Computed values

Task: estimate the DFT-PBE result for the (100) face of lanthanum ruthenium arsenide (LaRu₂As₂) (I4/mmm, #139) (d_slab = 4.2 Å).
Answer: density of states within about 0.2 eV of the Fermi energy 0.937 states/eV per atom

Task: estimate the PET-OMAD-S (machine-learned potential) result for InAlAsBi (R3m, #160).
Answer: volume per atom 30.0 A^3/atom

Q: What does HSE06@PBE give for a two-dimensional structure of Bi₂InSbTe₆ (remark: doubtful)?
A: The electron affinity χ is 4.74 eV.

Task: estimate the DFT-PBE result for a (101̄1)-oriented corundum-type In₂S₃ surface (d_slab = 8.2 Å).
Answer: ionisation energy 6.72 eV

Q: What does WC give for SiGeC₂ (P4/mmm, #123)?
A: The theoretical bandgap is 0.00 eV.

Q: What does rigid-ion Morse (force field) give for barium strontium zirconium oxide (BaSrZr₂O₆) (I4̄2m, #121)?
A: The volume per atom is 14.5 A^3/atom.

Task: estimate the DFT-PBE result for a (101̄0)-oriented 2H-SiGe surface (film thickness: 6.8 Å, termination: H).
Answer: film thickness t between the outermost non-hydrogen atom centers 4.473 Å and smallest separation between two non-hydrogen atoms 2.407 Å

Task: estimate the LDA+U result for Ba substituting for Rb in Rb2MnS2 (Ibam) (25% Ba).
Answer: M_tot per cell 9.036 Bohr magnetons and largest single-site spin moment (m_max) 4.163 Bohr magnetons

Task: estimate the mBJ result for the N_O defect (6-fold site) in strontium zirconium tin oxide (Sr₂ZrSnO₆) (I4/m, #87) (with 16.7% nitrogen).
Answer: M_tot per cell 1 Bohr magnetons and largest single-site spin moment (m_max) 0.693 Bohr magnetons

Task: estimate the DFT-PBEsol result for a two-dimensional structure of vanadium chloride (VCl₃).
Answer: average nearest-neighbor distance 2.355 Å, vertical distance between the top and bottom atoms 2.703 Å, cell parameter a 6.094 Å and average distance d_avg from V to the 6 nearest atoms 2.355 Å

Task: estimate the PBE+U result for the (010) face of chromium fluoride (CrF₂) (P2₁/c, #14) (d_slab = 11.6 Å).
Answer: theoretical bandgap 1.33 eV

Q: What does DFT (LDA) give for a neutral Ru vacancy in RuNiGe4 (R-3m) (24-atom cell, from the pure elements) (remark: doubtful: it includes the strain energy of another functional's geometry)?
A: The formation energy is 1.11 eV.